Compound, System, Method, Remark, Result
boron at the coincidence-lattice interface between the (111) face of Rh and the (001) face of TiN, "one solute atom per 1.00 nm², matched at 16:11 surface cells, rotated by 4.3°, TiN strained by 2.4% and -0.8%", DFT-PBEsol, "the same calculation in r2SCAN missed its lab check; an idealized interface, with no sites tried inside the TiN", "Rice-Wang strengthening energy per solute atom (positive = strengthening, negative = embrittling), solute remaining on the TiN surface 3.19 eV"
"Cl interstitial defect in amorphous InGaZnO4, cooling rate = 3 K/ps", "charge -1, as a chloride ion, with Cl bonded to In at 2.64 Å, Ga at 2.65 Å", DFT-r2SCAN, a learned potential made the glass, harmonic frequency of the defect's highest localized mode with the host clamped 212 cm⁻¹; Bader charge of that Cl -0.69 e